{"formula": "Zr₃V₃C", "sg": "No. 227", "xc": "hybrid DFT (HSE06)", "density of states within about 0.4 eV of the Fermi energy [states/eV per atom]": 0.955}
{"formula": "Au₃InAl", "sg": "No. 11", "case": "(001) slab, 16.1 Å film", "xc": "DFT (LDA)", "vacuum work function [eV]": 4.23}
{"formula": "Ag₂ZnAsS₄", "sg": "No. 82", "case": "Si_As, 1 in 4", "xc": "DFT (r2SCAN)", "lattice parameter along the a axis [Å]": 5.804, "lattice parameter c [Å]": 10.38, "mean distance between the dopant and its 4 nearest neighbours [Å]": 2.146, "ΔV/V (per-atom volumes) [%]": -1.713}
{"formula": "Ga2TeSe2", "sg": "P1", "xc": "PET-OMat-S+D3(BJ) (machine-learned potential)", "G_Hill [GPa]": 21.26, "modulus of elasticity (Hill average) [GPa]": 52.31, "highest Γ-point phonon frequency of the simulation cell [cm-1]": 269.4, "energy relative to the composition-weighted average of Ga₂Se₃ and Ga₂Te₃ in their Cc forms [meV per atom]": 7.601, "Poisson's ratio (Voigt–Reuss–Hill average)": 0.230, "aggregate compressional wave velocity VP [km s⁻¹]": 3.387}
{"formula": "LaRu", "sg": "No. 194", "xc": "PET-MAD-S 1.6 (machine-learned potential)", "G_Hill [GPa]": 13.79, "modulus of elasticity (Hill average) [GPa]": 39.09, "elastic constant C11 [GPa]": 102.2, "elastic constant C12 [GPa]": 65.65, "elastic constant C13 [GPa]": 49.97, "elastic constant C33 [GPa]": 183.9}
{"formula": "BaLaTe₂", "sg": "No. 160", "case": "Baᵢ×, 28-atom cell, from the pure elements", "xc": "PET-OMat-S (machine-learned potential)", "defect formation enthalpy ΔHf [eV]": 2.20}
{"formula": "MoIr₂Al₈", "sg": "No. 71", "case": "V_Mo×, 44-atom cell, from the pure elements", "xc": "hybrid DFT (HSE06)", "remark": "doubtful: it includes the strain energy of another functional's geometry", "defect formation enthalpy ΔHf [eV]": 1.20}
{"formula": "Ba₂FeTaO₆", "sg": "No. 123", "case": "V_O× (next to 2 Fe), 30-atom cell, from the pure elements", "xc": "DFT (r2SCAN)", "remark": "not the ground state", "defect formation enthalpy ΔHf [eV]": 3.96}
{"formula": "PdGaO₂", "sg": "No. 194", "case": "Si_Ga, 12.5% Si", "xc": "SCAN+rVV10", "density of states within about 0.4 eV of the Fermi energy [states/eV per atom]": 0.192}
{"formula": "NbSi", "sg": "No. 198", "case": "V_Si×, 32-atom cell", "xc": "DFT (r2SCAN)", "density of states within about 0.4 eV of the Fermi energy [states/eV per atom]": 0.508}
{"formula": "Ti4NiPt", "sg": "P4/mmm", "xc": "HSE12s", "volume [A^3/atom]": 15.1}
{"formula": "Pt₆Ga₈Si", "sg": "No. 148", "case": "(101̄1) slab, 11.7 Å film", "xc": "MS0", "density of states within about 0.2 eV of the Fermi energy [states/eV per atom]": 0.301}
{"formula": "VGe2", "sg": "P6222", "case": "(11-20) surface, 8.7 Å film", "xc": "DFT (r2SCAN)", "average nearest-neighbor distance ⟨dNN⟩ [Å]": 2.527, "vertical distance between the film's topmost and bottommost nuclei [Å]": 7.382, "shortest interatomic distance [Å]": 2.489}
{"formula": "CrRh₃", "sg": "No. 221", "case": "vanadium-for-chromium substitution, 1 in 8", "xc": "DFT (r2SCAN)", "density of states within about 0.4 eV of the Fermi energy [states/eV per atom]": 0.964, "spin polarisation in the vicinity of the Fermi level [%]": 23.57, "total magnetization of the cell [Bohr magnetons]": 13, "largest atomic spin magnetic moment [Bohr magnetons]": 2.959}
{"formula": "PrMnGe", "sg": "No. 129", "xc": "HSE12", "density of states within about 0.2 eV of the Fermi energy [states/eV per atom]": 0.497, "spin polarisation in the vicinity of the Fermi level [%]": -33.82, "largest atomic spin magnetic moment [Bohr magnetons]": 3.871}
{"formula": "TaVRh₆", "sg": "No. 123", "case": "Hᵢ×, 32-atom cell", "xc": "DFT (r2SCAN)", "density of states within about 0.4 eV of the Fermi energy [states/eV per atom]": 0.577}
{"formula": "Ba₂Bi₂Se₅", "sg": "No. 164", "case": "V_Ba×, 36-atom cell, from the pure elements", "xc": "PET-OMat-S+D3(BJ) (machine-learned potential)", "defect formation enthalpy ΔHf [eV]": 5.13}
{"formula": "SrOsO₃", "sg": "No. 12", "case": "(001) slab, 12.3 Å film", "xc": "DFT (r2SCAN)", "conduction band minimum below the vacuum level [eV]": 4.14}
{"formula": "MgCdZn₄O₆", "sg": "No. 12", "case": "(100) slab, 13.0 Å film", "xc": "hybrid DFT (HSE06)", "calculated min. direct gap [eV]": 2.313}
{"formula": "PdIn₂", "sg": "No. 140", "xc": "DFT (r2SCAN)", "formation energy [eV/atom]": -0.44}
{"formula": "ScVB₄", "sg": "No. 191", "case": "(112̄0) slab, 7.6 Å film", "xc": "HSE12", "vacuum work function [eV]": 4.51}
{"formula": "TiMo₃Te₈", "sg": "No. 8", "case": "Cl_Te (site 1 of 4), 1 in 16", "xc": "r2SCAN+rVV10", "energy of substitution [eV]": -1.64}
{"formula": "ZrRuPdGa", "sg": "No. 119", "case": "(100) slab, 4.2 Å film", "xc": "DFT (PBEsol)", "E_surf [J/m2]": 1.82}
{"formula": "VIr2Se6", "sg": "C2/m", "xc": "N12", "density of states within about 0.4 eV of the Fermi energy [states/eV per atom]": 0.594}